DFT results

| formula | system | functional | remark | result |
|---|---|---|---|---|
| 4H-SiC | Si-on-C antisite defect paired with a Ga atom occupying a Si lattice site, 4H polytype, charge 0, spin 1/2, on the hexagonal site of Si and the quasi-cubic site of C, about Cs symmetry, nucleus: C with 4 Si at 1.87 to 1.89 Å, 3.1 Å from the atom with the most spin | r2SCAN on HSE06 geometries | in a test radical the isotropic part was over 25% off the all-electron value | ¹³C Fermi contact term a 9.97 MHz; dipolar ¹³C hyperfine coupling constant T (A∥ = a_iso + 2T) 3.01 MHz |
| α-quartz SiO2 | P atom occupying a Si lattice site paired with a C atom occupying an O lattice site, N↑ − N↓ equivalent to 0 μB at q = +3 and 1 μB at q = +2 | DD-r2SCAN | one charge is never the lowest (negative U); the pair isn't bound at some charges; an unsure charge correction; one vibration describes it poorly; such barriers missed their lab check, and real ones can be far lower | height of the crossing point above the initial-state minimum in the configuration coordinate diagram, hole capture at q = +2 0.25 eV; Marcus hole-capture barrier, q = +2 0.02 eV |
| ligand exchange [Zr(C5H7O2)(OH)3(H2O)] + C5H8O2 → [Zr(C5H7O2)2(OH)2] + 2 H2O in water | ligand, in any protonation state: acetylacetonate | PBE0-D3(BJ)/SMD//B3LYP-D4 with no outer waters | not checked against measurements, and ωB97M-V/SMD's mean absolute error on binding constants is 9.3 log units | common logarithm of the reaction equilibrium constant at 25 °C 6.9 |
| gas-phase reaction Zr(NiPr2)(OMe)3 → ZrH(OMe)3 + iPrN=CMe2 | - | transition-state theory on ωB97M-V//PBE0-D3(BJ) | not checked against measurements; the saddle lies below the separated products | log10 k_uni (s⁻¹) in the high-pressure limit at 300 °C -1.5; log10 k_uni (s⁻¹) in the high-pressure limit at 400 °C 0.7 |
| N-Si2 dangling bond near the polar Al0.25Ga0.75N/Si3N4 interfaces | 2.7 Å into the amorphous Si3N4 from interface 1, the metal face, (0001), of Al0.25Ga0.75N against Si3N4, total charge +1, reaction: among the atoms of N-H + H on an anion, a step that breaks Al-H, N-H and N-H and forms H-H and N-H | HISS | one path at one site in one model; not checked against measurements | reaction energy ΔEr (EFS − EIS) 0.09 eV |
| zinc-blende BN | Si atom occupying a B lattice site paired with a Mg atom occupying a B lattice site, charge 0, atom: N with 2 B at 1.51 Å, 1 Si at 1.64 Å and 1 Mg at 1.85 Å, 1.6 Å from the defect | r²SCAN | - | ground-state Bader charge of N -2.27 e; Δq_Bader(N) relative to the pristine bulk -0.08 e |
| polar orthorhombic (Pca21) ZrO2 with Sc on 6.25% of the cation sites and Mo on 3.12% of the cation sites | stress-free, one quasi-random Zr29Sc2MoO64 cell, uniform polarization reversal with oxygen crossing the cation planes, through Pbcm | GGA-PBEsol | not checked against measurements | switching barrier Eb 131.9 meV per formula unit; energy of the polarization-reversed state with respect to the starting state, for a fixed dopant arrangement 2.0 meV per formula unit; half of the polarisation reversal 2P_s along the c-axis 67.4 μC/cm² |
| Al(CH3)2Cl* → Al(CH3)Cl* + CH3* on Cp-precovered (3.7 nm⁻²) Al/Ni-terminated NiAl(110) | surface cell area 1.64 nm² | RPBE//rev-vdW-DF2 | - | transition-state energy relative to the adsorbed reactant 1.62 eV; ETS relative to the gas-phase reactant 1.69 eV |
| MgO | Mg vacancy paired with a Ti atom occupying a Mg lattice site, charge state 0 | r²SCAN | - | avg. Bader charge (2 O sites, 1.5 Å from defect center) -1.42 e; avg. Bader charge (2 O sites, 2.5 Å from defect center) -1.54 e; avg. Bader charge (2 O sites, 2.6 Å from defect center) -1.64 e; avg. Bader charge (2 O sites, 3.3 Å from defect center) -1.58 e; avg. Bader charge (2 O sites, 3.4 Å from defect center) -1.64 e; avg. Bader charge (4 Mg sites, 3.8 Å from defect center) 1.67 e |
| the aqueous cleavage of the Si-N bond of Si(NH2)2(OH)-NHSiH3 (a cluster model of silicon nitride) by OH⁻ | 2 further explicit waters, etchant at 1 mol/L, associative path | ωB97M-V/SMD//B3LYP-D4 | this method missed its lab check | ΔG of the reactant complex vs. separated reactants (25 °C) -4.2 kJ/mol; Gibbs free energy of the first transition state (Si-O bond formation and H transfer) relative to the separated reactants at 25 °C 56.7 kJ/mol; relative Gibbs energy of the intermediate adduct (25 °C, separated reactants taken as zero) 16.3 kJ/mol; ΔG_TS2 (Si-N breaking + 2 H transfers, T = 25 °C, relative to the free reactants) 51.8 kJ/mol; ΔG(separated reactants → product complex) at 25 °C -30.6 kJ/mol |
| interstitial hydrogen near the interfaces of a ZrO2/SiO2 bilayer dielectric on Si(001) | d = 0.7 Å into a-SiO2 from the first SiO2/ZrO2 interface (interface 2), 1×O in the +1 state, 1×Zr in the -1 state | r²SCAN | one site in one model; shallow levels aren't counted; its depth differs with its charge | q(EF = E_VBM), Si 1 e; defect charge state with the Fermi level at the Si conduction band edge -1 e |
| In dangling bond (backed by two P and one O) with added OH near the interface of HfO2 on In-terminated InP(001) | 1.0 Å from interface 2 on the InP side, bottom cation-terminated InP(001) surface in contact with HfO2 | r²SCAN | one site in one model; the carrier is trapped on other atoms nearby; the site was built around H, so may be tight; a lower structure may be missing; the passivant also bonds to other atoms; its depth differs with its charge; not checked against measurements | EB vs. free OH radical, positive if bound, constant charge 0 3.89 eV |
| amorphous In-Ga-Zn-O (In:Ga:Zn = 3:2:1) | In atom (bonded to 5 O; 4.00 Å from the defect) at interstitial H (charge -1; as H on metal; nearest metals Zn at 1.6 Å, In at 1.9 Å, In at 2.8 Å, Ga at 3.1 Å and In at 3.4 Å) | LAK on r2SCAN geometries | such values missed their lab check, which had only other elements; a learned potential made the glass; usually not the lowest form at this charge; includes a lasting rearrangement of the glass; the sign means little, as η is near 1 | C_Q(¹¹⁵In) -109 MHz |
| amorphous In-Ga-Zn-O (In:Ga:Zn = 1:3:2) | O atom (bonded to 2 Ga and 1 Zn; 2.73 Å from the defect) at interstitial H (charge +1; as a hydroxyl; nearest metals Zn at 2.5 Å, Zn at 2.5 Å, In at 2.6 Å, In at 2.7 Å and In at 2.8 Å) | r²SCAN | such values missed their lab check; a learned potential made the glass | nuclear quadrupole coupling constant C_Q of ¹⁷O 5.38 MHz; quadrupolar asymmetry 0.41 |
| bare Ru(0001) | band of the rock of CH3 bonded to C (mixed with the antisymmetric N-C stretch of CH bonded to two C and N; the highest in wavenumber of 5 such; 2 modes per cell) at the reacting site after the step SiH3(NiPr2) → SiH3* + NiPr2*, 1.0 nm² cell | GGA-PBEsol | such values missed their lab check in r2SCAN+rVV10; the product may have lower forms | intensity-weighted ⟨ν̃_harm⟩ 1143 cm⁻¹ |
| second intermediate in the aqueous cleavage of the Si-N bond of Si(NHSiH3)2(NH2)-NHSiH3 (a cluster model of silicon nitride) by F⁻ with NH4⁺ | 3 further explicit waters, etchant at 1 mol/L, its parts already together, associative path; at this point: adduct | B3LYP-D4/C-PCM | - | Si–N(leaving group) distance 1.778 Å; new Si–F bond length 1.830 Å; entering group–reaction centre–leaving group bond angle 85 deg |
| oxygen vacancy near the SiO2/Si(001) interface | 0.0 Å into the Si from interface 1, total charge 0, reaction: Si-Si + NH3 → Si-NH2 + H-Si | HISS | one path at one site in one model; the bonds that change differ from those named; may include a change elsewhere in the stack; more than one step, with one saddle converged; not checked against measurements | Ea (forward) 2.03 eV; reverse activation energy 1.51 eV |
| Ni in fcc Cu at the Σ = 11 symmetric tilt boundary, GB plane (332), rotation axis [1-10] | 1 solute atom per 1.20 nm² | RPBE | the same calculation in r2SCAN missed its lab check | solute binding energy at the most stable site relative to a substitutional site in bulk Cu, negative if bound 0.00 eV |
| amorphous In-Ga-Zn oxide (In:Ga:Zn = 2:1:3) | O atom (bonded to 1 In and 4 Zn; 3.72 Å from the defect) at an O vacancy (charge +2; the missing O was bonded to 2 In and 2 Zn; nearest metals Zn at 1.8 Å, In at 2.6 Å, Zn at 2.6 Å, In at 2.7 Å and In at 3.4 Å) | HSE06 on r2SCAN geometries | such values missed their lab check; a learned potential made the glass; includes a lasting rearrangement of the glass | nuclear quadrupole coupling constant C_Q of ¹⁷O 0.51 MHz |
| near-interface H-decorated N_C defect in the polar-face SiO2/4H-SiC stack | d = 3.9 Å into 4H-SiC, interface 1: SiO2/Si-face 4H-SiC(0001) | HISS | one site in one model; the passivant doesn't stay bonded at the defect; not checked against measurements | Eb(H) at constant q = 0 (vs. free H atom, Eb > 0 means bound) 2.37 eV; energy released on binding a free H atom with the Fermi level in the middle of the 4H-SiC band gap 0.48 eV; energy released on binding a free H atom with the Fermi level at the bottom of the 4H-SiC conduction band 2.19 eV |
| Si-C bond-breaking step in wet etching of low-k SiCOH (modeled by the Si(OH)3-CH3 cluster) by aqueous HF2⁻ | microsolvated by 6 extra waters, 1 mol/L etchant, associative route | r2SCAN-D4/SMD//B3LYP-D4 | this method missed its lab check | ΔG of the reactant complex vs. separated reactants (25 °C) 2.3 kJ/mol; G(TS1) − G(separated reactants) for Si–F formation at 25 °C 64.7 kJ/mol; relative Gibbs energy of the intermediate adduct (25 °C, separated reactants taken as zero) 43.9 kJ/mol; Gibbs free energy change ΔG on going from the separated reactants to the second TS (Si–C scission and hydrogen transfer) at 25 °C 139.0 kJ/mol; ΔG(separated reactants → product complex) at 25 °C -97.1 kJ/mol |
| Pt(111) (clean surface) | C atom (in C11H10Co2O5; bonded to O and Co; C-O 1.14 Å, C-Co 1.75 Å) of the adsorbed product of the step CCTBA → CO* + C11H10Co2O5* (CCTBA dissociates at its Co-C bond), coverage = 0.94/nm2 | PBEsol ΔSCF on r2SCAN+rVV10 geometries | not checked against measurements; the program warned about the relaxation's electronic state; the product may have lower forms | core-level C 1s binding-energy shift (relative to C bonded to O and Co in gaseous CCTBA, a mean over 6 such atoms, after adding the adsorbate-free surface's work function) -1.61 eV |
| elementary step Al(CH3)Cl2* → Al(CH3)Cl* + Cl* on D0₂₃-type ZrAl3(110) with Al termination | - | optB88-vdW//rev-vdW-DF2 | this method puts whole depositions too far uphill | surface reaction energy ΔE, each adsorbate in its own cell 0.04 eV |
| gas-phase ion-pair formation e⁻ + Ru(acac)2(cod) → Ru(acac)(cod)⁺ + acac⁻ + e⁻ | acac: acetylacetonato, cod: 1,5-cyclooctadiene | PBE0-D3(BJ)//ωB97X-D3(BJ) | not checked against measurements | thermodynamic threshold (T = 0 K) 6.43 eV |